{"compound": "diamond cubic silicon", "system": "point defect Si_i, spin magnetic moments of 1 and 0 μB in charge states +1 and 0, respectively, metastable in charge state 0", "method": "HISS", "remark": "one charge is never the lowest (negative U); such values missed their lab check", "vertical emission energy if radiative (electron capture at charge +1) [eV]": 0.26, "vertical photoionization energy (electron release from charge 0) [eV]": 0.94, "vertical emission energy if radiative (hole capture at charge 0) [eV]": 0.48, "vertical photoionization energy (hole release from charge +1) [eV]": 1.16}
{"compound": "cubic AlMo3", "space_group": "#223", "system": "vacancy-mediated migration of Cr, on the Mo sublattice, in a pair with one Mo vacancy", "method": "r2SCAN", "Bader charge of Cr (in the lowest state) [e]": 0.17, "magnetic moment of Cr (in the lowest state) [μB]": 1.68, "relaxation volume (in the lowest state) [Å³]": -6.8, "shortest Cr-Mo distance (in the lowest state) [Å]": 2.44, "shortest Cr-Al distance (in the lowest state) [Å]": 2.69}
{"compound": "gas-phase dissociation Y(allyl)3 → Y(allyl)2 + allyl", "method": "r2SCAN-D4//ωB97X-D3(BJ)", "remark": "not checked against measurements", "bond dissociation energy at 0 K [eV]": 2.97}
{"compound": "CHCHN* → C2H2* + N* on Co/Si-terminated CoSi2(110)", "method": "RPBE//rev-vdW-DF2", "activation barrier from the adsorbed reactant [eV]": 1.49}
{"compound": "Pca2_1 Hf0.5Zr0.5O2(001) ferroelectric capacitor with RuAl(110) top and bottom electrodes in short circuit", "system": "thickness 8 cation planes, ordered alloy, CsCl-structured RuAl at the film's in-plane lattice, abrupt single-domain model, polarization from the cubic fluorite reference, 1/2 F per outermost cation added at the top interface, P pointing down, away from the top interface", "method": "RPBE on r2SCAN+rVV10 geometries", "remark": "not checked against measurements", "out-of-plane electric field in the film (negative if it opposes the polarization) [MV/cm]": 1.1}
{"compound": "YCl3 + Al(N(CH3)2)3 → Y(N(CH3)2)Cl2 + Al(N(CH3)2)2Cl (ligand exchange, gas phase)", "method": "collision-limit rate theory on ωB97M-V//ωB97X-D3(BJ)", "remark": "not checked against measurements; no saddle was found, and the real rate may be far lower; the pair may be trapped as a complex", "log10 of an upper bound on the reaction probability per collision (100 °C, high-pressure limit)": -2.5, "log10 of an upper bound on the reaction probability per collision (200 °C, high-pressure limit)": -1.7, "log10 of an upper bound on the reaction probability per collision (300 °C, high-pressure limit)": -1.2, "log10 of an upper bound on the reaction probability per collision (400 °C, high-pressure limit)": -0.9}
{"compound": "polar orthorhombic (Pca21) HfO2 with Si on 3.12% of the cation sites and Ce on 3.12% of the cation sites", "system": "stress-free, one quasi-random Hf30SiCeO64 cell, single domain, axis 1 the long one and 3 along the polarization as counted from fluorite", "method": "r2SCAN+rVV10", "clamped-ion piezoelectric constant e33 [C/m²]": 0.59, "internal-strain part of the piezoelectric constant e33 [C/m²]": -2.16, "clamped-ion elastic constant C33 [GPa]": 455}
{"compound": "amorphous indium gallium zinc oxide with an atomic ratio of In:Ga:Zn = 1:2:1", "system": "In atom (bonded to 6 O; 2.78 Å from the defect) at interstitial H (charge -1; as H on metal; nearest metals Ga at 1.6 Å, Zn at 2.1 Å, In at 2.8 Å, Zn at 3.0 Å and Zn at 3.2 Å)", "method": "LAK on r2SCAN geometries", "remark": "such values missed their lab check, which had only other elements; a learned potential made the glass; usually not the lowest form at this charge; the sign means little, as η is near 1", "quadrupole coupling C_Q of ¹¹⁵In [MHz]": -104}
{"compound": "pristine monoclinic ZrO2(001)", "system": "etch step *OH + *OH → *O + H2O(g) (H2O forming from OH and a neighbouring OH; once the site has reacted with 2 HF), 1.07 nm² surface cell", "method": "r2SCAN+rVV10", "remark": "the surface is metastable, as it has a lower form", "change in the cell's outward dipole (at the transition state, from the surface before the step) [e Å]": 0.10, "highest occupied level of the slab (after the step, with any gaseous product gone, relative to vacuum) [eV]": -7.57, "lowest unoccupied level of the slab (after the step, with any gaseous product gone, relative to vacuum) [eV]": -3.59, "change in the cell's outward dipole (after the step, with any gaseous product gone, from the surface before the step) [e Å]": -0.10}
{"compound": "gaseous BMe2(SMe)", "system": "name: (methanethiolato)dimethylborane", "method": "binary-encounter-Bethe (BEB) theory on G0W0 levels//ωB97X-D3(BJ)", "remark": "this method missed its lab check", "peak total electron-impact ionization cross section [Å²]": 15.7}
{"compound": "amorphous Ga-Zn-O with Ga:Zn = 2:1", "system": "O atom (bonded to 2 Ga and 1 Zn; 3.63 Å from the defect) at interstitial H (charge +1; as a hydroxyl; nearest metals Ga at 2.4 Å, Ga at 2.4 Å, Ga at 2.6 Å, Ga at 2.9 Å and Ga at 2.9 Å)", "method": "LAK on r2SCAN geometries", "remark": "such values missed their lab check; a learned potential made the glass; includes a lasting rearrangement of the glass", "quadrupole coupling C_Q of ¹⁷O [MHz]": 5.94}
{"compound": "gas-phase ligand-exchange TS for SiH3N(CH3)2 + SiF4 → SiH2FN(CH3)2 + SiHF3", "system": "on the S = 0 spin surface", "method": "ωB97X-D3(BJ)", "magnitude of the imaginary frequency [cm-1]": 205, "Si-Si distance (additional bond between the two reactants) [Å]": 2.79, "Si-Si Mayer bond order (additional bond between the two reactants)": 0.20, "total Hirshfeld charge on the first reactant's atoms [e]": 0.20}